Simulation summary

1. MgGeN2 (I-42d, tetragonal), at 600 K: DFT (r2SCAN) lattice thermal conductivity within one 100 nm grain (a) 16 W/(m K), lattice thermal conductivity within one 100 nm grain (b) 16 W/(m K), lattice thermal conductivity within one 100 nm grain (c) 18 W/(m K)
2. β-MgCl2: r2SCAN+rVV10 rms displacement at 298 K (Mg, c) 0.150 Å, rms displacement at 298 K (Mg, perpendicular to c) 0.106 Å, rms displacement at 298 K (Cl, c) 0.129 Å, rms displacement at 298 K (Cl, perpendicular to c) 0.113 Å
3. Ba2YCu5S6 (C2/m): DFT (r2SCAN) (remark: without LO-TO splitting) top optical phonon 381 cm⁻¹
4. CaPd5As2 (calcium palladium arsenide) (Immm, orthorhombic): DFT (r2SCAN) highest phonon energy 33 meV
5. NiRuSe4 (P21/c), at 300 K: DFT (r2SCAN) lattice thermal conductivity (a) 9.3 W/(m K), lattice thermal conductivity (b) 11 W/(m K), lattice thermal conductivity (c) 11 W/(m K)
6. CsKNa2Li12Si4O16 (I4/m): DFT (r2SCAN) rms displacement at 298 K (Cs, c) 0.090 Å, rms displacement at 298 K (Cs, perpendicular to c) 0.124 Å, rms displacement at 298 K (K, c) 0.095 Å, rms displacement at 298 K (K, perpendicular to c) 0.110 Å, rms displacement at 298 K (Na, c) 0.114 Å, rms displacement at 298 K (Na, perpendicular to c) 0.115 Å
7. La3NbO7 (lanthanum niobium oxide) (Cmcm, orthorhombic): DFT (r2SCAN) energy of formation -3.58 eV per atom
8. t-LiFeO2 (Pna21, orthorhombic): r2SCAN+U mean phonon frequency (Li) 406 cm-1, mean phonon frequency (Fe) 269 cm-1, mean phonon frequency (O) 435 cm-1
9. intermetallic SmCdGa (P-62m, hexagonal): hybrid DFT (HSE06) undoped Seebeck coefficient with scattering by density of states (300 K) -1 μV/K, undoped Seebeck coefficient with scattering by density of states (600 K) -2 μV/K, undoped Seebeck coefficient with scattering by density of states (900 K) -3 μV/K
10. LaBi5O9 (lanthanum bismuth oxide) (Cm, monoclinic), mobile electrons: r2SCAN+SOC Seebeck coefficient at 600 K (doping 1e+18 per cm³) -639 μV/K, Seebeck coefficient at 600 K (doping 1e+19 per cm³) -441 μV/K, Seebeck coefficient at 600 K (doping 1e+20 per cm³) -245 μV/K, Seebeck coefficient at 600 K (doping 1e+21 per cm³) -78 μV/K
11. Y2CoPdO6 (yttrium cobalt palladium oxide) (P21/c, monoclinic): r2SCAN+U mean phonon frequency (Y) 177 cm-1, mean phonon frequency (Co) 226 cm-1, mean phonon frequency (Pd) 262 cm-1, mean phonon frequency (O) 420 cm-1
12. BaLaCuO2(BO3) (P4bm): DFT (r2SCAN) mean phonon frequency (Ba) 100 cm-1, mean phonon frequency (La) 140 cm-1, mean phonon frequency (Cu) 209 cm-1, mean phonon frequency (B) 878 cm-1, mean phonon frequency (O) 405 cm-1
13. ScTaIr2Sb2 (scandium tantalum iridium antimonide) (Pmn21, orthorhombic): HSE06+SOC undoped Seebeck coefficient with scattering by density of states (600 K) -268 μV/K, undoped Seebeck coefficient with scattering by density of states (900 K) -159 μV/K
14. TmAgSi (thulium silver silicide) (P-62m, hexagonal): hybrid DFT (HSE06) undoped conductivity over relaxation time (a, 300 K) 24 ×10¹⁸ per Ω m s, undoped conductivity over relaxation time (a, 600 K) 26 ×10¹⁸ per Ω m s, undoped conductivity over relaxation time (a, 900 K) 30 ×10¹⁸ per Ω m s, undoped conductivity over relaxation time (c, 300 K) 77 ×10¹⁸ per Ω m s, undoped conductivity over relaxation time (c, 600 K) 83 ×10¹⁸ per Ω m s, undoped conductivity over relaxation time (c, 900 K) 91 ×10¹⁸ per Ω m s
15. NbBr4 (C2/m): r2SCAN+rVV10 rms displacement along one axis at 298 K (Nb) 0.120 Å, rms displacement along one axis at 298 K (Br) 0.146 Å
16. Sr2FeRhO6 (strontium iron rhodium oxide) (R-3, rhombohedral), at 300 K: r2SCAN+U lattice thermal conductivity (a) 2.5 W/(m K), lattice thermal conductivity (b) 2.5 W/(m K), lattice thermal conductivity (c) 3.0 W/(m K)
17. MnFeSi2O6 (C2/c, monoclinic), at 600 K: r2SCAN+U cubic forces at classical thermal displacements percent of harmonic 20, four phonon percent of heat carrying phonons scattering 17, tunnelling percent of conductivity 30
18. K2Ti(IO3)6 (R-3, rhombohedral): DFT (r2SCAN) rms displacement at 298 K (O, c) 0.126 Å, rms displacement at 298 K (O, perpendicular to c) 0.128 Å
19. CoAuSe2 (cobalt gold selenide) (R-3m, rhombohedral), p-type transport: r2SCAN+SOC (remark: The undoped crystal's own electrons and holes change the coefficient by 10 μV/K or more up to 10²⁰ per cm³ at 300 K, up to 10²⁰ at 600 K and up to 10²¹ at 900 K, and the second set's often at heavier doping and lower temperature too. Those values, of which some even have their sign reversed, hang on the overlap, and on giving electrons and holes the same relaxation time. r2SCAN can close a real gap. HSE06 gives these bands a gap of 0.36 eV) Seebeck coefficient at 300 K (doping 1e+18 per cm³) -67 μV/K, Seebeck coefficient at 300 K (doping 1e+19 per cm³) -65 μV/K, Seebeck coefficient at 300 K (doping 1e+20 per cm³) -37 μV/K, Seebeck coefficient at 300 K (doping 1e+21 per cm³) 33 μV/K
20. BaNd2Mn2O7 (barium neodymium manganese oxide) (I4/mmm, tetragonal): r2SCAN+U (remark: has imaginary modes; may be too low, without LO-TO splitting) highest phonon frequency 605 cm-1
21. KGaP4O12 (C2/m): DFT (r2SCAN) energy above hull 0.0 meV/atom, cohesive energy 5.19 eV/atom, density 2.71 g/cm³ [observed: KGaP4O12 (monoclinic): density 2.55 g/cm³]
22. AlTiN2 (aluminum titanium nitride) (P4/mmm, tetragonal), at 300 K: DFT (r2SCAN) (remark: metallic, and in good metals electrons carry most of the heat; the lattice part leaves out scattering by electrons, so may be too high) electronic thermal conductivity by Wiedemann Franz at 300 K 55 W/(m K), lattice thermal conductivity (a) 27 W/(m K), lattice thermal conductivity (b) 27 W/(m K), lattice thermal conductivity (c) 23 W/(m K)
23. Th2Zn17-type Y2Co17: DFT (r2SCAN) (remark: In frozen waves, with the same functional and other k-points, the mode nearest to the one at 24 cm⁻¹ lies at 50, so that frequency is doubtful) percent change of axes for 1 percent of volume (a) 0.33, percent change of axes for 1 percent of volume (c) 0.35
24. defect chalcopyrite MgGa2Se4, p-type transport: r2SCAN+SOC Seebeck coefficient at 900 K (doping 1e+18 per cm³) 743 μV/K, Seebeck coefficient at 900 K (doping 1e+19 per cm³) 545 μV/K, Seebeck coefficient at 900 K (doping 1e+20 per cm³) 348 μV/K, Seebeck coefficient at 900 K (doping 1e+21 per cm³) 167 μV/K
25. La2TeF4 (R-3m), at 300 K: DFT (r2SCAN) lattice thermal conductivity (a) 2.9 W/(m K), lattice thermal conductivity (b) 2.9 W/(m K), lattice thermal conductivity (c) 2.5 W/(m K)
26. BaAg2SiSeS3 (P1): r2SCAN+SOC undoped Seebeck coefficient with scattering by density of states (600 K) -599 μV/K, undoped Seebeck coefficient with scattering by density of states (900 K) -387 μV/K
27. Bi4MnS7 (bismuth manganese sulfide) (C2/m, monoclinic): DFT (r2SCAN) mean phonon frequency (Bi) 73 cm-1, mean phonon frequency (Mn) 116 cm-1, mean phonon frequency (S) 199 cm-1
28. MgZn2BeO4 (magnesium zinc beryllium oxide) (I-42m, tetragonal): DFT (r2SCAN) mean phonon frequency (Mg) 353 cm-1, mean phonon frequency (Zn) 193 cm-1, mean phonon frequency (Be) 618 cm-1, mean phonon frequency (O) 476 cm-1
29. NiGaO3 (nickel gallium oxide) (P-1, triclinic), at 300 K: r2SCAN+U lattice thermal conductivity (a) 14 W/(m K), lattice thermal conductivity (b) 14 W/(m K), lattice thermal conductivity (c) 15 W/(m K)
30. intermetallic DyMgIn (P-62m, hexagonal): r2SCAN+SOC (remark: The undoped crystal's own electrons and holes change the coefficient by 10 μV/K or more up to 10²⁰ per cm³ at 300 K, up to 10²¹ at 600 K and up to 10²¹ at 900 K, and the second set's often at heavier doping and lower temperature too. Those values, of which some even have their sign reversed, hang on the overlap, and on giving electrons and holes the same relaxation time. r2SCAN can close a real gap. In the DFT code and without spin-orbit coupling, HSE06 gives these bands no gap) undoped conductivity over relaxation time (300 K) 61 ×10¹⁸ per Ω m s, undoped conductivity over relaxation time (600 K) 61 ×10¹⁸ per Ω m s, undoped conductivity over relaxation time (900 K) 63 ×10¹⁸ per Ω m s
31. fresnoite-type Ba2TiGe2O8 (P4bm, tetragonal): hybrid DFT (HSE06) electronic permittivity 3.12, refractive index 1.77, birefringence 0.020, reflectance below the gap 0.077, electronic polarisability 20.4 Å³ per formula unit
32. Na3Ca2BiO6 (sodium calcium bismuth oxide) (Fddd, orthorhombic): DFT (r2SCAN) static permittivity 10.5